{"compound": "Ti2RhPdGa2", "space_group": "P-6m2", "system": "neutral Ga vacancy (next to 3 Pd, 2 Rh and 6 Ti), 36-atom cell", "method": "GGA-PBEsol", "average DOS within approximately ±0.4 eV of the Fermi level [states/eV per atom]": 0.620}
{"compound": "Ba3SrPt8Ge2Sb6", "space_group": "Fmm2", "method": "r²SCAN", "average DOS within approximately ±0.4 eV of the Fermi level [states/eV per atom]": 0.462}
{"compound": "Hf2RuSi2", "space_group": "P4/mbm", "system": "(100) surface, 15.6 Å film", "method": "HSE12s", "work function [eV]": 4.17}
{"compound": "Sc4CoCu3", "space_group": "P4/mmm", "method": "r²SCAN", "shear sound speed (polycrystalline) [km/s]": 2.987, "Debye temperature derived from elastic moduli [K]": 388.5}
{"compound": "ZrW2CrN2", "space_group": "P4mm", "method": "OFR2", "remark": "doubtful", "average DOS within approximately ±0.4 eV of the Fermi level [states/eV per atom]": 0.344}
{"compound": "hexagonal Rh3 Ta1", "space_group": "P63/mmc", "method": "HSE", "theoretical energy band gap [eV]": 0.00}
{"compound": "tetragonal Ag3 Pt2", "space_group": "I4/mmm", "method": "SevenNet-l3i5 (machine-learned potential)", "average volume per atom [Å³ per atom]": 16.9}
{"compound": "monoclinic Hg2 Se1 Te2 Zn1", "space_group": "Cm", "method": "PET-OMat-S+D3(BJ) (machine-learned potential)", "K0 [GPa]": 45}
{"compound": "monoclinic Pt1 S4 Sn1", "space_group": "P2/m", "method": "LDA (VWN)", "remark": "doubtful: it includes the strain energy of another functional's geometry", "excess enthalpy over a mechanical mixture of P-3m1 SnS2 and P-3m1 PtS2 [meV atom⁻¹]": -21.48}
{"compound": "trigonal Ge4 Ir1", "space_group": "P3121", "system": "Mg replacing Ir, 1-in-6 replacement", "method": "PET-OMat-S (machine-learned potential)", "ΔE_sub [eV]": 2.35}
{"compound": "tetragonal Fe1 La1 P2 Ru1(100)", "space_group": "I-4m2", "system": "thickness t = 5.9 Å", "method": "HSE", "remark": "doubtful: it includes the strain energy of another functional's geometry", "surface energy γ [J/m²]": 1.85}
{"compound": "tetragonal Au4 Sc5 Zr1(110)", "space_group": "P4/mmm", "system": "thickness t = 7.0 Å", "method": "r²SCAN", "average nearest-neighbour interatomic distance [Å]": 2.855, "distance between the top and bottom atomic planes of the slab [Å]": 4.886, "shortest nearest-neighbor distance [Å]": 2.787}
{"compound": "cubic Ba1 P3 Zn3", "space_group": "Pm-3n", "system": "In replacing Zn, 1-in-12 replacement", "method": "r2SCAN+SOC", "remark": "doubtful: it includes the strain energy of another functional's geometry", "ΔE_sub [eV]": 0.26}
{"compound": "cubic In1 Ni1 Pd1 Zn1(110)", "space_group": "F-43m", "system": "thickness t = 8.7 Å", "method": "GGA-PBEsol", "work function [eV]": 4.67}
{"compound": "monoclinic In3 La3 Zn8", "space_group": "C2/m", "system": "Mg replacing In (8-fold site), 1-in-6 replacement", "method": "MACE-MPA-0 (machine-learned potential)", "ΔE_sub [eV]": 0.18}
{"compound": "antifluorite dipotassium hexabromorhenate", "space_group": "Fm-3m", "method": "HSE", "remark": "not the ground state", "theoretical energy band gap [eV]": 2.40}